DFT results

[transition-state theory on HSE06-D3(BJ)//r2SCAN+rVV10] clean InAs(001)-β2(2×4), reaction HCl(g) → Cl* + H* (dissociative adsorption) at the two atoms of one dimer (bare As and bare As), the dimer is a top one, 2.96 nm² cell (remark: r2SCAN+rVV10 missed its lab check on barriers): decadic logarithm of the rate per available site in 1/s, from the gas phase over the barrier, at 1 Torr and 400 °C = -2.3, decadic logarithm of the rate per available site in 1/s, from the gas phase over the barrier, at 1 Torr and 550 °C = -1.2, decadic logarithm of the rate per available site in 1/s, from the gas phase over the barrier, at 1 Torr and 700 °C = -0.5, log₁₀ of the first-order rate constant for reaction from the adsorbed state, in s⁻¹, at 400 °C = 4.2, log₁₀ of the first-order rate constant for reaction from the adsorbed state, in s⁻¹, at 550 °C = 5.6, log₁₀ of the first-order rate constant for reaction from the adsorbed state, in s⁻¹, at 700 °C = 6.6